## Pt on Pd's site in amorphous Pd80Si20, mean over sites
r2SCAN results
remark: not checked against measurements; a learned potential made the glass
substitutional defect formation energy (bulk Pt and bulk Pd reservoirs): -0.01 eV

## amorphous In-Ga-Zn oxide (In:Ga:Zn = 2:1:2), O atom (bonded to 2 In, 1 Ga and 1 Zn; 3.80 Å from the defect) at an O vacancy with one H 2.9 Å away (charge -1; as H on metal; the missing O was bonded to 2 Ga and 1 Zn; the metals nearest to the vacant site are In at 2.1 Å, In at 2.1 Å, Zn at 2.2 Å, Zn at 3.3 Å and Ga at 3.4 Å)
r2SCAN results
remark: not checked against measurements; a learned potential made the glass; it may ionize in a larger cell; metals trap two of the electrons, and in HSE06 such forms are almost never as stable as charge +1; includes a lasting rearrangement of the glass; without the cell's charged background, about 0.2 eV higher per unit of positive charge; with the core hole its sign may differ
initial-state oxygen 1s core-electron binding energy minus its mean value in the film without defects: 0.07 eV
O 1s binding energy shift in the initial-state approximation, relative to the same atom without the defect: -0.07 eV

## second transition state in the aqueous cleavage of the B-O bond of B(OH)2-OSi(OH)3 (a cluster model of borosilicate glass) by HF2⁻, 1 further explicit water, etchant at 1 mol/L, associative path; at this point: B-O breaks and H transfer
ωB97M-V/SMD//B3LYP-D4 results
WBI(B–O_leaving): 0.28
intrinsic atomic orbital (IAO) charge on the B center: 0.98 e
IAO-derived partial atomic charge on the O being displaced: -0.89 e

## substrate-free ZrO2 film with a thickness of 8 cation layers, cut parallel to the (101) plane of the polar Pca21 crystal, c as the polar axis, biaxial strain of +1.5%, no adsorbates
r²SCAN+rVV10 results
remark: this method missed its lab check; it may have no barrier to the lower form; only metastable
percent change in the distance between cation planes 7 and 8 with respect to the bulk (counting from the positively polarized surface): -7.2 %